Q: What does HSE give for monoclinic PdPtS$_{4}$ (space group P2$_{1}$/c, No. 14)?
A: The computed least direct gap is 1.98 eV.

When Na3NbO4 (form A, monoclinic, C2/m) is measured, the density is 3.84 g/cm³ (X-ray density, Z = 8, X-ray powder diffraction).
Task: estimate the r²SCAN result for triclinic Na$_{3}$NbO$_{4}$ (space group P1, No. 1) (no spin).
Answer: density 3.80 g/cm³ and cohesive energy 5.03 eV/atom

Q: What does the study of adsorption in HSE06+D4 (starting from r2SCAN's structures) give for a (001)-oriented tetragonal SiW$_{3}$ surface (space group P4/nmm, No. 129)?
A: The adsorption energy of H by HSE06+D4 is -0.58 eV.

Task: estimate the r2SCAN+rVV10 result for orthorhombic AgRb$_{2}$Te$_{4}$V (space group Fddd, No. 70).
Answer: density 4.84 g/cm³, energy above competing phases 57 meV/atom and cohesive energy 3.16 eV/atom

Q: What does r2SCAN+U give for rhombohedral Ir$_{2}$Mo$_{3}$O$_{12}$ (space group R-3c, No. 167)?
A: The volume is 17.4 Å³ per atom.

Q: What does r²SCAN give for orthorhombic AsClO$_{4}$Sr$_{2}$ (space group Pbcm, No. 57)?
A: The magnetic moment is 0.00 μB per atom.

Q: What does r2SCAN+rVV10 give for the (100) surface of rutile GeO2 (space group P42/mnm)?
A: The semilocal ionisation energy is 8.65 eV and the semilocal electron affinity is 6.08 eV.

When MoTe2 (P63/mmc) is measured, the band gap is 1.0 eV (2H, bulk, indirect).
Q: What does DD-RSH-CAM with spin-orbit coupling give for 2H-MoTe$_{2}$?
A: The computed band gap is 1.09 eV.

Q: What does r²SCAN give for tetragonal Al$_{10}$Fe$_{4}$Ni$_{5}$ (space group I4/m, No. 87)?
A: The magnetic moment is 0.00 μB per atom.

Task: estimate the LDA result for Ra7Ba25O32 (space group Pm-3m).
Answer: formation energy -2.77 eV per atom

Task: estimate the r²SCAN result for monoclinic Ga$_{2}$Nd$_{2}$O$_{7}$Sr (space group P2$_{1}$/c, No. 14).
Answer: bulk modulus 101 GPa

Task: estimate the HSE result for AgIrO2 (space group R-3m).
Answer: computed band gap 1.53 eV